DFT results

Formula	Space group	System	Theory	Result
monoclinic Cd₂SSe	No. 12	-1.5% biaxial strain in the (100) plane	PBE	unit-cell edge length a 13.32 Å; b lattice parameter 3.907 Å; unit-cell edge length c 6.826 Å; density 6.380 g/cm3; nearest-neighbor distance averaged over all atoms 2.689 Å; smallest first-neighbour distance of cadmium 2.676 Å
trigonal Co₂Pd₂SiGe	No. 156	-2.25% uniaxial strain along [0001]	PBEsol	unit-cell edge length a 4.035 Å; unit-cell edge length c 5.375 Å; density 9.452 g/cm3; nearest-neighbor distance averaged over all atoms 2.393 Å; smallest first-neighbour distance of silicon 2.331 Å; longest Si–X distance (X = first-shell neighbor) 2.331 Å